Within r²SCAN, the (110) surface of Al9Mg3O15N (Pm) (remark: may be polar) is found to have a γ_surf of 2.17 J m⁻².
The (332) surface of Ta2Si (I4/mcm) was studied in r²SCAN, where its γ_surf equals 2.77 J m⁻².
Within r²SCAN, the (0001) surface of Bi10Te3 (R-3m) (alternative termination) is found to have a γ_surf of 0.15 J m⁻².
Within r²SCAN, the (100) surface of CaRh2O4 (Pnma) is found to have a γ_surf of 1.47 J m⁻².
The (01-1) surface of BiAu3(NO2)4(NO3)16 (P-1) was studied in r2SCAN+rVV10 (remark: may be polar), where its γ_surf equals 0.36 J m⁻².
The (310) surface of OsHf4Sr23O32 (Cmmm) was studied in r²SCAN (remark: may be polar), where its γ_surf equals 1.00 J m⁻².
The (001) surface of Fe7ScP8O32 (P1) was studied in r2SCAN+U, where its γ_surf equals 0.61 J m⁻².
Within r²SCAN, the (001) surface of Cu4Mg8Y (I4/mmm) is found to have a γ_surf of 1.06 J m⁻².
Within r²SCAN, the (20-1) surface of HgLa2O2S2 (C2/m) is found to have a γ_surf of 0.61 J m⁻².
Within r²SCAN, the (105) surface of PtThSi (I41md) is found to have a γ_surf of 1.58 J m⁻².
Within GGA-PBEsol, the (11-22) surface of Ti6CN (P-31c) is found to have a γ_surf of 2.34 J m⁻².
Within r2SCAN+rVV10, the (131) surface of Y3InS6 (Cmc21) is found to have a γ_surf of 0.80 J m⁻².
Within r²SCAN, the (110) surface of CaLa7Ta8O8N16 (P1) is found to have a γ_surf of 1.57 J m⁻².
The (103) surface of ZrMnSi2 (Immm) was studied in r²SCAN, where its γ_surf equals 1.83 J m⁻².
Within r²SCAN, the (130) surface of Cr3GeC (Cmcm) is found to have a γ_surf of 1.51 J m⁻².
The (100) surface of Rh15TiY16 (Fm-3m) was studied in r²SCAN, where its γ_surf equals 1.61 J m⁻².